First-principles data

BaCu2SnSeS3 [P1], (1-10) surface, ending in Cu over SeS, from the bulk band edges / HSE / CBM depth below vacuum: 3.80 eV
Zn<sub>2</sub>GeSiAs<sub>4</sub> (110) surface [I-4, tetragonal], ZnGeAs<sub>2</sub>-terminated, with ZnSiAs<sub>2</sub> beneath, from the bulk band edges / HSE / ionization energy: 5.30 eV